{"compound": "amorphous Al₂O₃ surface bearing 7.2 OH groups per nm²", "system": "reaction Mo(CO)6 → Mo(CO)5* + CO at a full inhibitor layer of 2,2,6,6-tetramethyl-3,5-heptanedione (enol) (bound by Hthd + OH* → C11H19O2* + H2O; 1.8 per nm²), less one molecule per cell,, cell footprint 1.11 nm²", "method": "ωB97M-V//r2SCAN+rVV10", "remark": "not checked against measurements; one patch of a glass that a learned potential made; the slab has a lower form", "transition-state energy relative to the separated reactants [eV]": 0.43, "Ea from the adsorbed state [eV]": 1.23, "energy change of reaction from isolated reactants to adsorbed products [eV]": -0.39, "reaction energy between isolated reactants and isolated products [eV]": -0.16}
{"compound": "H-loss channel forming InCl₂⁻ in DEA to gaseous InHCl₂", "method": "B2GP-PLYP-D3(BJ)//ωB97X-D3(BJ)", "remark": "not checked against measurements", "thermochemical onset at 0 K [eV]": -0.60}
{"compound": "wurtzite GaN", "space_group": "P63mc", "system": "vacancy of Ga next to interstitial H, charge -1, spin 1/2, about C1 symmetry, nucleus: Ga with 4 N at 1.93 to 1.96 Å, 1.93 Å from the atom with the most spin", "method": "r2SCAN on HSE06 geometries", "nuclear quadrupole coupling constant (NQCC) of gallium-69 [MHz]": 13.1, "N↑ − N↓ in the atom's Voronoi cell [electrons]": -0.007}
{"compound": "TiN(111), with a full layer of NH in the places of the next N versus methylated amorphous SiO2 (a model of SiOCH), with 2.8 Si-CH3 and 1.4 OH per nm²", "system": "initial uptake of bis(ethylcyclopentadienyl)ruthenium with no inhibitor, 10 Pa precursor partial pressure", "method": "transition-state theory on optB88-vdW//r2SCAN+rVV10 (no better than guessing on published processes)", "remark": "r2SCAN+rVV10 missed its lab check on sticking probabilities; first steps on ideal surfaces, not a film's selectivity; one patch of a glass that a learned potential made; the slab may have a lower form; this approach missed its lab check on selectivity; uptake on NH-covered TiN may be too low; uptake on SiOCH may be too high", "log10 of the uptake rate on NH-covered TiN over that on SiOCH (250 °C)": -6.6, "log10 of the uptake rate on NH-covered TiN over that on SiOCH (350 °C)": -6.2}
{"compound": "non-crystalline In–Ga–Zn oxide with [In]:[Ga]:[Zn] = 3:1:2", "system": "Zn atom (bonded to 4 O; 3.19 Å from the defect) at an O vacancy (charge +2; the missing O was bonded to 1 In and 2 Zn; nearest metals Zn at 2.2 Å, In at 2.6 Å, Zn at 2.9 Å, Zn at 3.2 Å and In at 3.2 Å)", "method": "r2SCAN meta-GGA", "remark": "such values missed their lab check; a learned potential made the glass", "⁶⁷Zn NQCC (C_Q) [MHz]": 29.1, "quadrupole asymmetry parameter η": 0.16}
{"compound": "a stack of α-In2Se3-type Ga2Se3 (fourfold side up), α-In2Se3-type Ga2Se3 (fourfold side down) and α-In2Se3-type Ga2Se3 (fourfold side down) (bottom to top) in AcBbA BcCaB CaAbC stacking", "system": "sites lettered from the bottom, anions in capitals", "method": "rev-vdW-DF2 with spin-orbit coupling", "remark": "not checked against measurements; rough, as the gap is nearly or fully closed", "CBM weight on layer 2 from the bottom [%]": 50, "CBM weight on layer 3 from the bottom [%]": 8}
{"compound": "gaseous Sr(C9H23N3)(C2H12B2N)2 (C9H23N3 has SMILES CN(C)CCN(C)CCN(C)C, C2H12B2N has SMILES [BH3-][N+]([BH3-])(C)C)", "system": "from the crystal with space group P21/c, 4 formula units per primitive cell, hypothetical packing copied from the Ba analogue", "method": "rev-vdW-DF2", "electric dipole moment [D]": 6.84, "average Sr–N bond length [Å]": 2.841, "average Sr–B bond length [Å]": 2.969}
{"compound": "wurtzite beryllium oxide", "lab value": "thermal conductivity 250 W/(m K) (wurtzite, ceramic)", "method": "HSE06 (partly with r2SCAN force constants) + Boltzmann transport (3- and 4-phonon and isotope scattering)", "remark": "not checked against measurements", "lattice thermal conductivity perpendicular to the c axis at 300 K [W/m·K]": 380, "κL ∥ c at 300 K [W/m·K]": 387}
{"compound": "amorphous SiO₂ surface bearing 4.1 OH groups per nm²", "system": "isopropoxodimethylaluminium adsorbed on a full inhibitor layer of bis(dimethylamino)dimethylsilane (bound by SiMe2(NMe2)2 + H* → SiC4H12N* + C2H7N; 2.1 per nm²), less one molecule per cell,, cell footprint 1.45 nm²", "method": "ωB97M-V//r2SCAN+rVV10", "remark": "not checked against measurements; one patch of a glass that a learned potential made; the reference layer relaxed to a lower form; the slab has a lower form", "adsorption energy of the intact molecule, negative when bound [eV]": -1.59}
{"compound": "non-crystalline In–Ga–Zn oxide with [In]:[Ga]:[Zn] = 1:1:4", "system": "In atom (bonded to 5 O; 3.44 Å from the defect) at an O vacancy (charge 0; the missing O was bonded to 4 Zn; nearest metals Zn at 1.7 Å, Zn at 1.9 Å, Zn at 1.9 Å, Zn at 3.0 Å and In at 3.4 Å)", "method": "r2SCAN meta-GGA", "remark": "such values missed their lab check, which had only other elements; a learned potential made the glass", "C_Q(¹¹⁵In) [MHz]": 208, "quadrupole asymmetry parameter η": 0.74}
{"compound": "MoCl₂(ads) → MoCl(ads) + Cl(ads) on Si-terminated Mo₃Si(110)", "method": "harmonic transition-state theory on optB88-vdW//rev-vdW-DF2", "remark": "the same calculation in rev-vdW-DF2 missed its lab check on barriers", "log10 of the rate constant of the forward reaction in s⁻¹ at 200 °C": 9.7, "log10 of the rate constant of the forward reaction in s⁻¹ at 300 °C": 10.3, "log10 of the rate constant of the forward reaction in s⁻¹ at 400 °C": 10.8, "log10 of the backward rate constant in site⁻¹ s⁻¹ at 300 °C and unit coverages": 11.5}
{"compound": "the gas-phase reaction SnMe(NMe2)3 + H2O → SnMe(NMe2)2(OH) + HNMe2", "method": "PBE0-D3(BJ)", "absolute value of the TS imaginary frequency [cm⁻¹]": 968, "breaking O-H bond length in the transition state [Å]": 1.222, "breaking Sn-N bond length in the transition state [Å]": 2.169, "d(N-H) of the forming bond in the transition state [Å]": 1.264, "d(Sn-O) of the forming bond in the transition state [Å]": 2.395}
{"compound": "pristine Co(0001)", "system": "surface Co atom (bonded to 9 Co, and to O of the adsorbate; level with the adsorbate-free surface's top heavy atom; one of 3 alike) beside the adsorbed product of the step MoOCl4 → MoOCl3* + Cl*, surface concentration Γ = 1.19 nm⁻²", "method": "r2SCAN on r2SCAN+rVV10 geometries", "remark": "the product may have lower forms", "atoms-in-molecules (AIM) charge on Co in the ground state [e]": 0.20, "Q_Bader of Co (final state, incl. core-hole charge) [e]": 0.06, "ground-state spin moment on the cobalt atom [μ_B]": 1.82, "spin moment on the cobalt atom in the core-hole final state [μ_B]": 0.50}
{"compound": "methylated silica glass (SiCOH) with equal numbers of methyl groups and Si atoms (simulation cell Si₂₂C₂₂O₃₃H₆₆)", "system": "reaction Si-O + HBr → Si-Br + H-O of one molecule with one Si-O bond, at one 1.64 Å bond picked for a low transition state, with the attacked Si bonded to O at 1.62, O at 1.64, O at 1.65 and C at 1.84 Å, and the leaving O to 2 Si at an angle of 127° to the bond", "method": "r2SCAN on r2SCAN+rVV10 geometries", "remark": "the same calculation in r2SCAN+rVV10 missed its lab check on reaction energies; the glass is a bond-switching model", "reaction energy ΔE referenced to the isolated molecule and the bare glass, negative if favorable [eV]": 0.42}
{"compound": "a-In-Ga-O (cation ratio In:Ga = 1:1)", "system": "Ga atom (bonded to 4 O; 1.83 Å from the defect) at an O vacancy (charge +2; the missing O was bonded to 1 In and 2 Ga; nearest metals Ga at 1.7 Å, Ga at 1.8 Å, In at 2.1 Å, Ga at 3.0 Å and Ga at 3.2 Å)", "method": "LAK on r2SCAN geometries", "remark": "such values missed their lab check; a learned potential made the glass; the sign means little, as η is near 1", "⁷¹Ga quadrupole coupling C_Q (eQV_zz/h) [MHz]": -12.5}
{"compound": "ZrOI₂⁺ → O⁺ + ZrI₂ in the gas phase", "method": "ωB97M-V//ωB97X-D3(BJ)", "remark": "not checked against measurements", "D(0 K) [eV]": 12.14}
{"compound": "reaction MoF₅* + SiH₃* → MoF₄* + SiH₃F* on the Si-terminated tetragonal MoSi₂(112) surface", "method": "harmonic transition-state theory on optB88-vdW//rev-vdW-DF2", "remark": "the same calculation in rev-vdW-DF2 missed its lab check on barriers; no saddle, as the path falls straight to the products; further bonds break past the saddle", "log₁₀(k1/s⁻¹), forward step, per site with θ = 1 for each adsorbed reactant, T = 200 °C": 5.1, "log₁₀(k1/s⁻¹), forward step, per site with θ = 1 for each adsorbed reactant, T = 300 °C": 6.3, "log₁₀(k1/s⁻¹), forward step, per site with θ = 1 for each adsorbed reactant, T = 400 °C": 7.0, "log10 of the backward rate constant in site⁻¹ s⁻¹ at 300 °C and unit coverages": 6.9}
{"compound": "an adlayer of NH on Al-terminated γ-TiAl(110)", "system": "1.37 nm² cell", "method": "r2SCAN+rVV10//rev-vdW-DF2", "remark": "not checked against measurements; the surface itself rearranges; may be far too high, as forms that rebuild the surface were set aside; the slab's lower magnetic state isn't used", "E_f per adsorbate at 15.3 nm⁻² (average, referenced to NH₃(g) and H₂(g)) [eV]": -0.84}
{"compound": "gas-phase dissociative ionization e⁻ + ZnMe(OCH2CF3) → Zn(OCH2CF3)⁺ (rearranged) + CH3 + 2 e⁻", "method": "ωB97M-V//ωB97X-D3(BJ)", "remark": "not checked against measurements", "thermochemical onset at 0 K [eV]": 11.56}
{"compound": "PdSi", "space_group": "Pnma", "system": "interstitial Pd", "method": "PBEsol + transition-state theory with r2SCAN vibrations", "remark": "the same calculation in r2SCAN missed its lab check on diffusion in compounds", "base-10 logarithm of the a-axis defect diffusivity in cm²/s at 300 °C": -15.5}
{"compound": "Al(Me-amd)I2(ads) → AlI₂(ads) + Me-amd(ads) on Al₃Sc(111) (Al/Sc-terminated)", "system": "Me-amd: N,N'-dimethylacetamidinate", "method": "harmonic transition-state theory on RPBE//rev-vdW-DF2", "remark": "DFT didn't follow the whole path", "log10 of the backward rate constant in site⁻¹ s⁻¹ at 300 °C and unit coverages": 7.0, "log10 γ at 300 °C, γ = reaction probability per gas-surface collision": -15.7}
{"compound": "reaction Ru(dmpd)2(g) + 28 H2O(g) → Ru(s) + 14 CO2(g) + 39 H2(g)", "system": "dmpd: 2,4-dimethylpentadienyl", "method": "optB88-vdW//rev-vdW-DF2", "remark": "this method missed its lab check, putting depositions too far uphill", "reaction energy (electronic) [eV]": 12.26, "ΔG_rxn (200 °C, each gas at 1 bar) [eV]": -7.11, "ΔG_rxn (300 °C, each gas at 1 bar) [eV]": -9.71, "ΔG_rxn (400 °C, each gas at 1 bar) [eV]": -12.40}
{"compound": "gaseous GeClI⁻", "system": "doublet, anion of: chloroiodogermylene", "method": "ωB97X-D3(BJ)", "distance between Ge and Cl [Å]": 2.301, "distance between Ge and I [Å]": 2.667, "Cl–Ge–I angle [deg]": 98}
{"compound": "added Zn atom in a-Al₂O₃", "system": "charge state q = 0, lowest-energy site per supercell, averaged over supercells", "method": "HSE06 on r2SCAN geometries", "remark": "not checked against measurements; a learned potential made the glass", "solution energy relative to a free zinc atom [eV]": 0.81}